Crystal	System	Method	Mean net Bader charge of Ba [e]	Mean net Bader charge of Hf [e]	Mean net Bader charge of Zr [e]	Mean net Bader charge of O [e]
Ba-substituted Pbca Hf0.5Zr0.5O2 (antipolar orthorhombic), Ba/(all cations) = 3.12%, compensating O vacancy site fraction = 1.56%	in-plane cell vectors of the polar phase's (001) plane scaled by +3% biaxial strain, own orientation of lowest energy, one special quasi-random Zr16Hf15BaO63 cell	r²SCAN+rVV10	1.55	2.73	2.68	-1.35